Crystal, System, Functional, Remark, Result
bare (100) face of TiN, "reaction [C6H5N]H* + ZnEt2 → [C6H5N]ZnEt* + C2H6 (ZnEt2 = diethylzinc) at a full inhibitor layer of aniline (bound by aniline → C6H6N* + ½ H2; 4.5 per nm²), less one molecule per cell,, cell footprint 1.78 nm²", rev-vdW-DF2//r²SCAN+rVV10, not checked against measurements; its electronic state is in doubt, activation barrier (from the adsorbed state) 1.76 eV; reaction energy (from the separated reactants to the adsorbed products) -1.38 eV
amorphous HfO2 with 6.7 OH per nm², "reaction C8H17S* + H* → OctSH at a full inhibitor layer of 1-octanethiol (bound by OctSH + OH* → C8H17S* + H2O; 4.2 per nm²), 1.19 nm² cell", ωB97M-V//r²SCAN+rVV10, r2SCAN+rVV10 missed its lab check on layers' densities and losses; one patch of a glass that a learned potential made, activation barrier 0.73 eV; reaction energy (to the adsorbed products) -0.28 eV; reaction energy (to the separated products) 1.45 eV; desorption energy of the gaseous product 1.73 eV